DFT results

ordered W0.5Mo0.5O3, two-dimensional crystal, +4.5% biaxial strain in its plane / r2SCAN (remark: doubtful) / ionization energy: 9.40 eV
Bi1 Sb1 Se2 Te1, two-dimensional crystal, +1% uniaxial strain along a shortest lattice vector / RPBE / ionization energy: 5.27 eV
GeSc2Se2Te2, sheet / r2SCAN (remark: doubtful) / ionization energy: 6.02 eV
ordered Sn0.5Ge0.5Se, two-dimensional crystal, +1.6% uniaxial strain in its plane, at right angles to a shortest lattice vector / HSE06 (remark: doubtful: the k-points may have missed a band edge, or a crossing of bands) / ionization energy: 4.39 eV
tin monoxide, two-dimensional crystal / r2SCAN+D3(BJ) / ionization energy: 5.70 eV
PtSSe, sheet / r2SCAN (remark: doubtful) / ionization energy: 6.62 eV
Sb2Te3, sheet / PBEsol / ionization energy: 4.95 eV
titanium diselenide, two-dimensional crystal, on the lattice of TiS2 / PBE+rVV10L / ionization energy: 5.63 eV
Ge1 S1 Se1, two-dimensional crystal / HSE06 (remark: doubtful: the step to a band edge, which was taken from another method's bands, may not hold here) / ionization energy: 6.22 eV
molybdenum disulphide, two-dimensional crystal, -1.6% biaxial strain in its plane / PBEsol / ionization energy: 5.86 eV
GeSb2Se2Te2, sheet / PBE (remark: doubtful) / ionization energy: 5.12 eV
ordered Sn0.5Ge0.5SSe, two-dimensional crystal / HSE06 (remark: doubtful) / ionization energy: 6.29 eV
ordered Sn0.5Ge0.5Se1.25S0.75, two-dimensional crystal, +2.4% biaxial strain in its plane / HSE06@PBE (remark: doubtful) / ionization energy: 6.66 eV
Mo1 S1 Se1, two-dimensional crystal / rSCAN (remark: doubtful) / ionization energy: 6.27 eV
ordered In0.5Ga0.5Se, two-dimensional crystal, +1.5% biaxial strain in its plane / HSE06+D3(BJ) (remark: doubtful) / ionization energy: 6.31 eV
Sn3Se5S, sheet / PBE+D3(BJ) (remark: doubtful) / ionization energy: 6.17 eV
BiSbTe3, sheet, +3% biaxial strain in its plane / r2SCAN+D4 (remark: doubtful) / ionization energy: 5.47 eV
Ga1 S1 Se1 Tl1, two-dimensional crystal / PBEsol (remark: doubtful) / ionization energy: 5.58 eV
Ge2SSe, sheet, +4% biaxial strain in its plane / HSEsol / ionization energy: 5.33 eV
Al2 As3 Bi2 I3, two-dimensional crystal / rVV10 (remark: doubtful) / ionization energy: 5.20 eV
ordered WSe1.5Te0.5, two-dimensional crystal, +2.25% uniaxial strain in its plane, at right angles to a shortest lattice vector, other dimensions held / PBE (remark: doubtful) / ionization energy: 5.21 eV
ZrSn3S8, sheet / PBE / ionization energy: 6.69 eV
tin diselenide, two-dimensional crystal / PBEsol / ionization energy: 5.98 eV
Fe1 P1 Te3, two-dimensional crystal, +4% uniaxial strain in its plane, at right angles to a shortest lattice vector, other dimensions held / PBEsol / ionization energy: 4.79 eV